At the r2SCAN level, AlAgYLa [#216] shows a ΔE_f of -0.3 eV per atom.

At the r2SCAN level, PtAuAg2 [C2/m] shows a ΔE_f of -0.1 eV per atom.

According to MACE-MPA-0 (machine-learned potential), Ru2Co4PtGeSi4 [I4mm] has a ΔE_f of -0.4 eV per atom.

According to MS1, Cd2Rb3KCl4Br4 [#38] has a ΔE_f of -1.6 eV per atom.

At the rev-vdW-DF2 level, a 2D sheet of MnRhSe4 [#10] (layer number N = 1) shows a ΔE_f of -0.3 eV per atom.

According to r2SCAN, BeMg3Ge4P8 [#5] has a ΔE_f of -0.3 eV per atom.

At the r2SCAN level, Nb8Ta3 [#12] shows a ΔE_f of 0.0 eV per atom.

At the r2SCAN level, Zn2Pt3 [#123] shows a ΔE_f of -0.5 eV per atom.